Computed values

We ran CCSD(T)//ωB97X-D3(BJ) on gaseous CF3CF=CHF (name: (Z)-1,2,3,3,3-pentafluoropropene) and found that its vertical ionization potential is 11.24 eV and its adiabatic ionization energy (AIE) is 10.68 eV.
We ran PBE0-D3(BJ)//ωB97X-D3(BJ) on gaseous NFCl2 (name: dichlorofluoroamine) and found that its vertical ionization potential is 10.99 eV.
We ran PBE0-D3(BJ)//ωB97X-D3(BJ) on gaseous GeMe3(OiPr) (name: isopropoxytrimethylgermane) (remark: not checked against measurements) and found that its vertical ionization potential is 8.84 eV and its adiabatic ionization energy (AIE) is 8.47 eV.
When gaseous GeH2(tBu) (name: (tert-butyl)dihydridogermanium) is calculated with B2GP-PLYP-D3(BJ)//ωB97X-D3(BJ) (remark: not checked against measurements), the vertical ionization potential is 7.75 eV, the adiabatic ionization energy (AIE) is 6.96 eV, the electron affinity (vertical) is 0.85 eV, the EA_ad is 1.50 eV and the vertical electron detachment energy of the anion is 2.00 eV.
We ran PBE0-D3(BJ)//ωB97X-D3(BJ) on gaseous SbH2(vinyl) (name: dihydrido(vinyl)antimony) (remark: not checked against measurements) and found that its vertical ionization potential is 9.23 eV and its adiabatic IP (cation undergoes rearrangement) is 7.41 eV.
When gaseous ReI3 (name: rhenium triiodide) is calculated with CCSD(T)//ωB97X-D3(BJ) (remark: not checked against measurements), the vertical ionization potential is 7.85 eV, the adiabatic ionization energy (AIE) is 7.62 eV and the EA_ad is 2.94 eV.
We ran B2GP-PLYP-D3(BJ)//ωB97X-D3(BJ) on gaseous Mo(allyl)2 (name: bis(allyl)molybdenum) (remark: not checked against measurements; a ground state's spin is unsure) and found that its vertical ionization potential is 6.89 eV, its adiabatic ionization energy (AIE) is 6.35 eV, its electron affinity (vertical) is 0.24 eV, its EA_ad is 0.75 eV and its vertical electron detachment energy of the anion is 1.41 eV.
We ran PBE0-D3(BJ)//ωB97X-D3(BJ) on gaseous Nb(O)Me (name: methyloxoniobium) (remark: not checked against measurements) and found that its vertical ionization potential is 7.42 eV, its adiabatic ionization energy (AIE) is 7.33 eV and its electron affinity (vertical) is 0.85 eV.
When gaseous Ti(MeCp)Br3 (name: tribromo(methylcyclopentadienyl)titanium) is calculated with B2GP-PLYP-D3(BJ)//ωB97X-D3(BJ) (remark: not checked against measurements), the vertical ionization potential is 9.06 eV, the adiabatic ionization energy (AIE) is 8.79 eV, the electron affinity (vertical) is 1.48 eV, the EA_ad is 1.93 eV and the vertical electron detachment energy of the anion is 2.14 eV.
We ran ωB97M-V//ωB97X-D3(BJ) on gaseous VO2Br (name: bromodioxovanadium) (remark: not checked against measurements) and found that its vertical ionization potential is 11.15 eV and its adiabatic ionization energy (AIE) is 10.67 eV.
When gaseous GaH2Cl (name: chlorodihydridogallium) is calculated with r²SCAN-D4//ωB97X-D3(BJ) (remark: this method's mean absolute error is over its lab check's limit), the vertical ionization potential is 10.63 eV.
We ran B2GP-PLYP-D3(BJ)//ωB97X-D3(BJ) on gaseous GaHFCl (name: chlorofluorohydridogallium) and found that its vertical ionization potential is 12.03 eV.